formula & space group & case & functional & remark & result \\
\hline
wurtzite-structure GaN containing 12.5 at.% zinc and 12.5 at.% germanium relative to total cations & - & no applied stress, one SQS realization with cell contents Ga36Zn6Ge6N48 & r²SCAN & the same calculation in r2SCAN+rVV10 missed its lab check & high-frequency dielectric constant perpendicular to the c axis 5.59; extraordinary component of the high-frequency dielectric tensor, E ∥ c 5.79 \\
[Ru(C3H3O4)(H2O)4]+ (solvent: water) & - & octahedral, singlet, ligand bound by 2 carboxyl O, protonated at carboxyl O; ligand, in any protonation state: malonate & ωB97M-V/SMD//B3LYP-D4 with no outer waters & - & smallest Wiberg bond index for carboxy O atoms bound to Ru 0.32; highest Ru–O(carboxyl) Wiberg bond order 0.37; minimum ruthenium–water Wiberg bond index 0.26; WBI_max(Ru–OH₂) 0.29 \\
gas-phase reaction between Sn(N(CH3)2)4 and Si2H6 that forms SnH(N(CH3)2)3 and CH3N(CH3)SiH2SiH3 & - & - & transition-state theory with Eckart tunneling on ωB97M-V//ωB97X-D3(BJ) & not checked against measurements & log10 rate constant (cm3 molecule-1 s-1, 100 °C, high-P limit) -20.2; log10 rate constant (cm3 molecule-1 s-1, 200 °C, high-P limit) -19.1; log10 rate constant (cm3 molecule-1 s-1, 300 °C, high-P limit) -18.4; log10 rate constant (cm3 molecule-1 s-1, 400 °C, high-P limit) -17.8 \\
indium zinc oxide (amorphous, 1 In per 1 Zn) & - & O atom (of a hydroxyl; neighbours In at 2.19 Å (which has 5 O), In at 2.27 Å (6 O), In at 2.29 Å (6 O); H at 0.987 Å; 0.99 Å from the defect) at interstitial H (charge +1; as a hydroxyl; nearest metals In at 2.6 Å, In at 2.7 Å, In at 2.8 Å, Zn at 3.0 Å and In at 3.1 Å) & r2SCAN with a full core hole & such values missed their lab check; a learned potential made the glass & shift in the O K-edge absorption threshold with respect to the same atom without the defect 2.02 eV; ΔE_centroid (O K-edge XAS, relative to the same atom without the defect) 1.34 eV \\
reaction MoH2(EtCp)2* → MoH2(cyclo[C(CH2CH2)CHCHCHCH])(EtCp)* + H* on Mo(110) & - & - & optB88-vdW//rev-vdW-DF2 & the same calculation in rev-vdW-DF2 missed its lab check; an adsorbate's ring lies on the surface, and has nearly left its metal; it probably has a faster way to split & reaction barrier measured from the adsorbed reactant 0.79 eV \\
zircon (ZrSiO4) & - & N_i diffusion, path: the lowest for long-range travel, charge -3 & r²SCAN & a rival form or path lies close; not checked against measurements & pressure derivative of the migration barrier, dE_m/dP -4.9 Å^3; ∂Em/∂ε_biax in the (001) plane, tensile strain positive 129 meV/%; (∂Em/∂ε)_min over orientations, uniaxial stress along [100], tension positive 57 meV/%; largest (most positive) strain coefficient of the migration energy among orientations, under uniaxial tension along [100] 66 meV/% \\
HfZrO4 & Pc & Ga on Hf's site next to La on Hf's site, polar orthorhombic phase, Hf and Zr in alternate (001) planes, charge -1, spin 1/2, about C1 symmetry, nucleus: O with 1 Ga at 1.93 Å, 1 O at 2.09 Å, 1 Zr at 2.13 Å and 1 La at 2.44 Å, 2.09 Å from the atom with the most spin & PBEsol on HSE06 geometries & this charge is never the stable one & a_iso(¹⁷O) -51.6 MHz; anisotropic part b of the ¹⁷O hyperfine interaction (A∥ = a_iso + 2b) -63.1 MHz; net spin within the atom's Voronoi cell 0.404 electrons \\
a-InGaZnO (In:Ga:Zn = 2:3:1) & - & Ga atom (bonded to 5 O; 3.67 Å from the defect) at interstitial H (charge +1; as a hydroxyl; nearest metals Ga at 2.4 Å, Ga at 2.5 Å, Ga at 3.2 Å, Ga at 3.2 Å and In at 3.5 Å) & r²SCAN & such values missed their lab check; a learned potential made the glass; includes a lasting rearrangement of the glass & ⁷¹Ga quadrupolar coupling constant C_Q -36.7 MHz; asymmetry parameter of the nuclear quadrupole interaction 0.44 \\
diamond-cubic Ge & Fd-3m, #227 & oxygen–sulfur complex (O_i–S_Ge), at the measured lattice, charge +1, spin 1/2, about C1 symmetry, nucleus: Ge with 4 Ge at 2.44 to 2.45 Å, 3.94 Å from the atom with the most spin & HSE06 & the isotropic part lacks core polarization & ⁷³Ge hyperfine principal value A1 (ordered by increasing magnitude) -18.6 MHz; intermediate-magnitude principal value of the ⁷³Ge hyperfine tensor -19.3 MHz; ⁷³Ge A-tensor eigenvalue of largest magnitude -22.9 MHz \\
β-Ga2O3 & C2/m & Rh on Ga's site, charge +2, spin 1, on the Ga site with 6 O at a mean 2.00 Å, about Cs symmetry, nucleus: Ga with 4 O at 1.81 to 1.91 Å, 3.38 Å from the atom with the most spin, mean of 2 alike & r2SCAN on HSE06 geometries & the isotropic part lacks core polarization; in a test radical the isotropic part was over 25% off the all-electron value & ⁶⁹Ga isotropic hyperfine coupling -11.2 MHz; ⁶⁹Ga anisotropic hyperfine parameter b (A∥ = a + 2b) 1.26 MHz \\
amorphous In-Ga oxide (In:Ga = 2:1) & - & O atom (bonded to 2 In and 1 Ga; 3.76 Å from the defect) at interstitial H (charge -1; as H on metal; nearest metals In at 1.8 Å, In at 1.8 Å, Ga at 3.0 Å, Ga at 3.1 Å and In at 3.3 Å) & LAK on r2SCAN geometries & such values missed their lab check; a learned potential made the glass; usually not the lowest form at this charge & ¹⁷O NMR quadrupolar coupling parameter C_Q 2.86 MHz \\
polar o-HfO2 co-doped on the cation sublattice with La (6.25%) and Ta (6.25%) & - & in-plane lattice fixed to the polar phase's (001) plane at -2% biaxial strain, most stable orientation of this phase, one Hf28La2Ta2O64 special quasirandom structure & r2SCAN+rVV10 & not checked against measurements & shortest cell edge in the pseudocubic setting 4.957 Å; intermediate axis length of the pseudocubic unit cell 5.150 Å; longest pseudocubic lattice constant 5.277 Å \\